{"formula": "Y5Ga3", "sg": "C2/m", "case": "neutral Y vacancy (site 3 of 4), 32-atom cell, Y-rich", "xc": "r²SCAN", "formation enthalpy [eV]": 2.99}
{"formula": "VW2Cr3", "sg": "P4/mmm", "case": "(101) surface, 11.2 Å film", "xc": "r²SCAN", "electronic DOS in a window of about ±0.2 eV centered on the Fermi energy [states/eV per atom]": 0.733}
{"formula": "SiO2 (silica)", "sg": "P6_322, hexagonal", "case": "copper-on-silicon substitution, substituted fraction x = 1/12", "xc": "r²SCAN", "net μ_spin per cell [μB]": 3, "maximum local spin moment [μB]": 1.150}
{"formula": "MgCuAs", "sg": "P3m1", "case": "neutral Cu vacancy (10-fold site), 54-atom cell", "xc": "r2SCAN+rVV10", "remark": "doubtful: the average over energy may be far from the value at the Fermi level itself, and can even change the other way", "electronic DOS in a window of about ±0.4 eV centered on the Fermi energy [states/eV per atom]": 0.069}
{"formula": "Ni2AuAgSn4", "sg": "C2/m", "case": "neutral Sn vacancy (next to 1 Ag, 2 Au and 3 Ni), 32-atom cell", "xc": "r²SCAN", "average displacement of first-nearest-neighbor atoms away from the defect site [Å]": 0.028, "max. displacement of host atoms [Å]": 0.145}
{"formula": "Au6Ag2In", "sg": "C2/m", "case": "(010) surface, 4.2 Å film", "xc": "PET-OMAD-S (machine-learned potential)", "γ_surf [J m-2]": 1.09}
{"formula": "titanium dioxide-II", "case": "rhenium-on-titanium substitution, substituted fraction x = 1/8", "xc": "HSE", "remark": "doubtful", "maximum local spin moment [μB]": 1.679}
{"formula": "(11-20)-oriented Ba2Pd6GeAs surface", "sg": "R-3m, rhombohedral", "case": "13.3 Å thick", "xc": "r²SCAN", "theoretical bandgap [eV]": 0.00}